melt-quenched amorphous Ge0.4Te0.39S0.21
functional: r²SCAN with HSE06's shift
remark: a learned potential made the glass; this method failed a lab check: Tauc gap, between like materials
theoretical Tauc bandgap Eg: 0.617 eV

melt-quenched amorphous Hf0.52Mg0.48O1.52
functional: r²SCAN with HSE06's shift
remark: a learned potential made the glass
theoretical Tauc bandgap Eg: 5.510 eV
refractive index at 633 nm: 1.939

amorphous Si77Al23 oxynitride with 28% N
functional: r²SCAN with HSE06's shift
remark: a learned potential made the glass
theoretical Tauc bandgap Eg: 5.301 eV
refractive index at 633 nm: 1.690

melt-quenched amorphous Ge0.25Si0.06Te0.41Se0.28
functional: r²SCAN with HSE06's shift
remark: a learned potential made the glass; this method failed a lab check: Tauc gap, between like materials
theoretical Tauc bandgap Eg: 0.883 eV

melt-quenched amorphous Hf0.67Al0.22Ti0.11O1.89
functional: r²SCAN with HSE06's shift
remark: a learned potential made the glass
theoretical Tauc bandgap Eg: 4.329 eV
refractive index at 633 nm: 2.057

melt-quenched amorphous Ti0.84Si0.09Nb0.07O2.035
functional: r²SCAN with HSE06's shift
remark: a learned potential made the glass
theoretical Tauc bandgap Eg: 3.957 eV
refractive index at 633 nm: 2.348

melt-quenched amorphous Hf0.41Ti0.35Y0.24O1.88
functional: r²SCAN with HSE06's shift
remark: a learned potential made the glass
theoretical Tauc bandgap Eg: 4.267 eV
refractive index at 633 nm: 2.163

melt-quenched amorphous Si0.6Al0.29Zn0.11O1.745
functional: r²SCAN with HSE06's shift
remark: a learned potential made the glass
theoretical Tauc bandgap Eg: 5.437 eV
refractive index at 633 nm: 1.553

melt-quenched amorphous Al0.64B0.3Ge0.06O1.53
functional: r²SCAN with HSE06's shift
remark: a learned potential made the glass
theoretical Tauc bandgap Eg: 5.407 eV
refractive index at 633 nm: 1.625

melt-quenched amorphous Sn0.63Ga0.22Zn0.15O1.74
functional: r²SCAN with HSE06's shift
remark: a learned potential made the glass
theoretical Tauc bandgap Eg: 2.337 eV
refractive index at 633 nm: 2.054

melt-quenched amorphous Ga0.07Ge0.3Te0.63
functional: r²SCAN with HSE06's shift
remark: a learned potential made the glass; this method failed a lab check: Tauc gap, between like materials
theoretical Tauc bandgap Eg: 0.497 eV

melt-quenched amorphous Y0.52Hf0.48O1.74
functional: r²SCAN with HSE06's shift
remark: a learned potential made the glass
theoretical Tauc bandgap Eg: 5.415 eV
refractive index at 633 nm: 2.037

melt-quenched amorphous Ge0.2Sb0.38Te0.23Se0.19
functional: r²SCAN with HSE06's shift
remark: a learned potential made the glass; this method failed a lab check: Tauc gap, between like materials
theoretical Tauc bandgap Eg: 0.494 eV

melt-quenched amorphous SiZrOxNy (Si:Zr = 82:18, O:N = 33:67)
functional: r²SCAN with HSE06's shift
remark: a learned potential made the glass
theoretical Tauc bandgap Eg: 3.502 eV
refractive index at 633 nm: 2.045

amorphous Si70Y30 oxide
functional: r²SCAN with HSE06's shift
remark: a learned potential made the glass
theoretical Tauc bandgap Eg: 6.690 eV
refractive index at 633 nm: 1.635

amorphous Zr87Y13 oxide
functional: r²SCAN with HSE06's shift
remark: a learned potential made the glass
theoretical Tauc bandgap Eg: 5.104 eV
refractive index at 633 nm: 2.178